Crystal & Case & Theory & Remark & Result \\
\hline
phosphosilicate glass (PSG) with P:Si = 1:8 (Si₃₂P₄O₇₄ model) & reaction P-O + HCl → P-Cl + H-O of one molecule with one P-O bond, initial state with the molecule next to one 1.6 Å bond chosen for a low-lying TS, where the attacked P has 4 O neighbors and the leaving O has 2 P, at 133° to that bond & r2SCAN+rVV10 & the glass is a bond-switching model & distance from the attacked P to the leaving O 1.58 Å; distance from the attacked P to the molecule's Cl 3.43 Å; distance from the molecule's Cl to the transferred H 1.36 Å; distance from the leaving O to the transferred H 2.82 Å \\
borophosphosilicate glass with three B and two P to 14 Si (modelled as Si28B6P4O75) & reaction P-O + NH3 → P-NH2 + H-O of one molecule with one P-O bond, at one 1.57 Å bond picked as typical, with the attacked P bonded to 4 O, and the leaving O to 1 P and 1 Si at an angle of 138° to the bond, in the product & r2SCAN+rVV10 & the glass is a bond-switching model & distance from the attacked P to the leaving O 2.99 Å; distance from the attacked P to the molecule's N 1.61 Å; distance from the molecule's N to the transferred H 3.76 Å; distance from the leaving O to the transferred H 1.00 Å \\